First-principles data

formula  case  functional  result
α-cristobalite SiO2(101) with 4.9 single silanols per nm²  reaction O-Zr(NMe2)3* + H → O-Zr(NMe2)2* + HNMe2 (ligand's removal by a hydrogen atom; following O-H* + Zr(NMe2)4 → O-Zr(NMe2)3* + HNMe2; the grafted Zr is bonded to one O and one OH of the surface), 1.63 nm² cell  r2SCAN+rVV10  Bader atomic charge Q(Zr) of the reacting atom in the transition-state structure 2.38 e; Bader atomic charge Q(N) of the reacting atom in the transition-state structure -1.04 e; Bader atomic charge Q(H) of the reacting atom in the transition-state structure -0.18 e
hydroxylated m-ZrO2(-111) surface (4.5 bridging OH/nm²)  reaction Hf(MeCp)2Me(OMe) → Hf(MeCp)2(OMe)* + Me* (Hf(MeCp)2Me(OMe) = methoxo(methyl)bis(methylcyclopentadienyl)hafnium), lateral cell area: 1.33 nm²  r2SCAN+rVV10  Bader atomic charge of the Zr atom taking part in the reaction, at the transition state 2.63 e; Bader atomic charge of the O atom taking part in the reaction, at the transition state -1.30 e; Bader atomic charge of the Hf atom taking part in the reaction, at the transition state 2.33 e; Bader atomic charge of the C atom taking part in the reaction, at the transition state -0.56 e
hydroxylated monoclinic HfO2(-111), with 2.3 terminal OH and 2.3 bridging OH per nm²  reaction O-H* + Zr(NMe2)4 → O-Zr(NMe2)3* + HNMe2 (first ligand exchange), 1.31 nm² cell  r2SCAN+rVV10  Bader atomic charge Q(Zr) of the reacting atom in the transition-state structure 2.49 e; Bader atomic charge Q(N) of the reacting atom in the transition-state structure -1.19 e
clean TiN (100) facet  reaction ZrCl4 → ZrCl3* + Cl*, lateral cell area: 1.16 nm²  r2SCAN+rVV10  Bader atomic charge of the Zr atom taking part in the reaction, at the transition state 1.97 e; Bader atomic charge of the Cl atom taking part in the reaction, at the transition state -0.73 e